| Formula | Space group | System | Theory | Remark | Result |
|---|---|---|---|---|---|
| diamond cubic silicon | - | O$_{i}$–V$_{Si}$, net spin 0 μB at charge 0 and 1 μB at charge -1 | DD-r2SCAN | - | (0/1−) CTL above the VBM 0.80 eV; (0/1−) CTL below the CBM 0.34 eV |
| wurtzite AlN | P63mc | Zn on Al's site next to a vacancy of N, in its lowest form at each charge | DD-r2SCAN | not checked against measurements | (1+/0) CTL above the VBM 1.97 eV; ∂(ε(+1/0) − E$_{VBM}$)/∂P -28 meV/GPa; ∂(E$_{CBM}$ − ε(+1/0))/∂P 72 meV/GPa |
| zinc-blende GaP | F-43m | Ta on Ga's site | HSE06 | spin-orbit coupling matters here, and is left out; less sure for a partly filled d or f shell | (1+/0) CTL above the VBM 0.81 eV; (1+/0) CTL below the CBM 1.45 eV; (0/1−) CTL above the VBM 2.09 eV; (0/1−) CTL below the CBM 0.17 eV |
| Bi_ad on free-standing ML GaSe | - | - | HSE06 | the defect holds the carrier little better than the perfect sheet does; such values missed their lab check | (2+/1+) CTL above the VBM -0.53 eV; (2+/1+) CTL below the CBM 3.37 eV; charge-state transition energy E(+2/+1) on the absolute vacuum scale -6.84 eV |
| Si_B–V_N complex in free-standing monolayer h-BN | - | - | r2SCAN+rVV10 | such values missed their lab check | (2+/1+) CTL above the VBM -1.59 eV; charge-state transition energy E(+2/+1) on the absolute vacuum scale -7.63 eV; (1+/0) CTL above the VBM 0.62 eV; charge-state transition energy E(+1/0) on the absolute vacuum scale -5.42 eV; (0/1−) CTL above the VBM 4.25 eV; charge-state transition energy E(0/-1) on the absolute vacuum scale -1.79 eV |
| Si2CN4 | Aea2 | In on Si's site | DD-RSH-CAM | a lower state may be missing; the carriers may be the host's own; a charge may not be stable; this method missed its lab check | (1−/3−) CTL above the VBM 6.43 eV; (1−/3−) CTL below the CBM 1.04 eV |
| C interstitial impurity inside a free-standing trigonal-prismatic (2H) MoSe$_2$ monolayer | - | - | r2SCAN+rVV10 | the same atoms are lower as another defect; such values missed their lab check | (1+/0) CTL above the VBM -0.04 eV; (1+/0) CTL below the CBM 1.61 eV; charge-state transition energy E(+1/0) on the absolute vacuum scale -5.62 eV |
| N on S's site beside N on S's site in the same plane in free-standing monolayer 2H-MoS2 | - | - | r2SCAN+rVV10 | such values missed their lab check | (1−/2−) CTL above the VBM 2.01 eV; (1−/2−) CTL below the CBM -0.24 eV; charge-state transition energy E(-1/-2) on the absolute vacuum scale -4.15 eV |